Calculated properties

* bond-breaking step that turns adsorbed CH3CH(CH3)NC(CH3)N into adsorbed CH3CH(CH2)NC(CH3)N plus hydrogen adatom on Al/Co-terminated CoAl(110): rev-vdW-DF2 (remark: this method missed its lab check) activation barrier relative to the adsorbed reactant 0.53 eV
* reaction RhCl(OH)(g) + e⁻ → RhCl⁻(g) + OH(g): B2GP-PLYP-D3(BJ)//ωB97X-D3(BJ) (remark: not checked against measurements) minimum energy thermochemically required for the reaction at 0 K 1.53 eV